Compound; Case; Theory; Remark; Result
amorphous phase of InGaZnO4 (270 K/ps quench); "Ga atom (bonded to 5 O; to 4 O without the defect; 3.81 Å from the defect) at an O vacancy holding two H (charge +2; as one H on metal and a hydroxyl; the missing O was bonded to 1 In, 1 Ga and 2 Zn; nearest metals Ga at 1.8 Å, Zn at 2.1 Å, In at 2.3 Å, Zn at 2.5 Å and Zn at 3.3 Å)"; DFT (r2SCAN); "not checked against measurements; a learned potential made the glass; without the cell's charged background, about 0.2 eV higher per unit of positive charge; with the core hole its sign may differ"; "initial-state contribution to the Ga 1s binding energy shift from the average over Ga atoms in the defect-free film 0.09 eV; Ga 1s BE shift (initial state only, same atom, defective minus pristine) 0.17 eV"
isolated H⁰–I⁰ atom pair; sign convention: + for a positive I end, state: lowest found; scalar-relativistic r2SCAN; -; "electric dipole moment μ(r = 0.05 Å) -0.12 D; electric dipole moment μ(r = 0.07 Å) -0.06 D; electric dipole moment μ(r = 0.1 Å) -0.04 D; electric dipole moment μ(r = 0.125 Å) -0.06 D; electric dipole moment μ(r = 0.15 Å) -0.06 D; electric dipole moment μ(r = 0.2 Å) -0.05 D"
alpha-aluminum oxide; Li interstitial defect (Li_i), [defect] = 1×10²⁰ cm⁻³, q = +1, ignoring scattering from mobile carriers; r2SCAN + T-matrix and Boltzmann transport; "this method missed its lab check on dopants that give free carriers; the defect's scattering is probably a little low"; "κL (⊥ c, 300 K) 36.0 W/(m K); κph(300 K) along c 37.2 W/(m K)"
bare Co(0001) surface; "Cl atom (in BCl; bonded to B) of reacted BCl3 (split into BCl (on Co) and 2 × Cl (on Co)), 1.19 nm⁻² coverage"; r2SCAN ΔSCF on r2SCAN+rVV10 geometries; "not checked against measurements; other products may be lower"; "Cl 2p3/2 core-electron binding energy shift (ΔCEBE) relative to Cl bound to B in an isolated BCl3 molecule once the adsorbate-free substrate's work function is added -2.76 eV; Cl 2p3/2 initial-state shift vs. B-bound Cl in BCl3(g), adsorbate-free surface work function added 0.06 eV; final-state contribution to the Cl 2p3/2 core-level shift relative to Cl bonded to B in gas-phase BCl3, with the work function of the adsorbate-free surface added -2.82 eV"